First-principles data

the Si(NH₂)₃-N(SiH₃)₂ + H2O reaction in aqueous solution (Si–N cleavage, silicon nitride cluster model) (extra explicit H2O: 3, medium: pure water, mechanism: associative) was studied in ωB97M-V/SMD//B3LYP-D4 (remark: this method missed its lab check; in ωB97M-V/SMD it lies below a neighboring minimum, so is no barrier from that side), where its Gibbs free energy change from the isolated reactants to the second transition state (hydrogen transfer) at 25 °C equals 52.7 kJ/mol.
Within r2SCAN-D4/SMD//B3LYP-D4, the aqueous cleavage of the Ge-Ge bond of GeH2(GeH3)-GeH3 (a cluster model of germanium) by H3PO4 (3 further explicit waters, etchant at 1 mol/L, direct path with no adduct) (remark: this method missed its lab check; in ωB97M-V/SMD it lies below a neighboring minimum, so is no barrier from that side) is found to have a Gibbs free energy change from the isolated reactants to the second transition state (hydrogen transfer) at 25 °C of 142.0 kJ/mol.
the aqueous cleavage of the Si-O bond of Si(OH)2-O in the ring Si(OH)2O(Si(OH)2O)3 (a cluster model of SiO2) by HF with H3O⁺ (3 extra explicit H2O, [preassociated etchant] = 1 M, associative mechanism) was studied in LC-ωPBE-D3(BJ)/SMD//B3LYP-D4 (remark: this method missed its lab check; in ωB97M-V/SMD it lies below a neighboring minimum, so is no barrier from that side), where its Gibbs free energy change from the isolated reactants to the second transition state (hydrogen transfer) at 25 °C equals 29.2 kJ/mol and its fourth transition-state free energy with respect to infinitely separated reactants (silicon–oxygen bond cleavage, 25 °C) equals 36.0 kJ/mol.
Within ωB97M-V/SMD//B3LYP-D4, oxidation by aqueous HO₂⁻ of the Ge–Ge bond in germanium modeled as a Ge(OH)₃–GeH₃ cluster (1 M etchant, +3 explicit H2O, multi-step oxidation) (remark: this method missed its lab check; probably too high, as this functional overestimates saddles with a long O-O bond) is found to have a Gibbs free energy change from the free reactants to the second transition state (Ge–O bond forms as the Ge–Ge and O–O bonds break, with 2 hydrogen transfers) at 25 °C of 74.5 kJ/mol.
the aqueous MoO₂(OH)-OMoO₂OH + F⁻ reaction (Mo–O cleavage, MoO₃ cluster model) (plus 3 explicit H2O, etchant conc. 1 M, route beginning with attachment of the incoming group to the metal) was studied in r2SCAN-D4/SMD//B3LYP-D4 (remark: this method missed its lab check; the vibrations don't confirm a saddle; includes the metal's uptake of water; the metal may hold too few waters; forms with a further bridge, which can be much lower, were left out), where its G_rel(TS2) at 25 °C (Mo–O bond rupture, isolated reactants = 0) equals -26.4 kJ/mol.
the aqueous cleavage of the Si-As bond of Si(OH)3-AsH2 (a cluster model of arsenic-doped silicon) by HF2⁻ (1 M etchant, 3 more waters treated explicitly, associative channel) was studied in LC-ωPBE-D3(BJ)/SMD//B3LYP-D4 (remark: this method missed its lab check; in ωB97M-V/SMD it lies below a neighboring minimum, so is no barrier from that side), where its G_rel(TS2) at 25 °C (Si–As bond rupture, isolated reactants = 0) equals 49.9 kJ/mol and its Gibbs free energy change at 25 °C from the isolated reactants to the third transition state (transfer of hydrogen) equals 22.3 kJ/mol.
Within ωB97M-V/C-PCM//B3LYP-D4, the aqueous MoO₂(OH)-OMoO₂OH + NH₃ reaction (Mo–O cleavage, MoO₃ cluster model) (plus 3 explicit H2O, etchant conc. 1 M, route beginning with attachment of the incoming group to the metal) (remark: this method missed its lab check; the vibrations don't confirm a saddle; includes the metal's uptake of water; the metal may hold too few waters; forms with a further bridge, which can be much lower, were left out) is found to have a G_rel(TS2) at 25 °C (Mo–O bond rupture, isolated reactants = 0) of -4.4 kJ/mol.
Within r2SCAN-D4/SMD//B3LYP-D4, the aqueous cleavage of the Si-Ge bond of Si(GeH3)(OH)2-GeH3 (a cluster model of SiGe) by OH⁻ (3 further explicit waters, etchant at 1 mol/L, associative path) (remark: this method missed its lab check; in ωB97M-V/SMD it lies below a neighboring minimum, so is no barrier from that side) is found to have a G_rel(TS2) at 25 °C (Si–Ge bond rupture, isolated reactants = 0) of -5.1 kJ/mol.
H₂SO₄-mediated Si–O bond hydrolysis in Si(OSiH₃)₂(OH)–OSiH₃ (SiO₂ cluster model) in water (3 extra explicit H2O, [preassociated etchant] = 1 M, associative mechanism) was studied in PBE0-D3(BJ)/SMD//B3LYP-D4 (remark: this method missed its lab check; in ωB97M-V/SMD it lies below a neighboring minimum, so is no barrier from that side), where its Gibbs free energy change from the isolated reactants to the second transition state (hydrogen transfer) at 25 °C equals 67.8 kJ/mol.